DFT results

Ni₃Co [P6₃/mmc] (-2.4% biaxial strain parallel to (0001)) was studied in PBEsol, where its lattice constant a equals 4.780 Å, its c-axis lattice parameter equals 4.067 Å, its calculated density equals 9.699 g/cc, its mean NN distance equals 2.384 Å, its shortest Ni–neighbor distance in the first coordination shell equals 2.383 Å and its distance from Ni to its farthest first-shell neighbor equals 2.460 Å.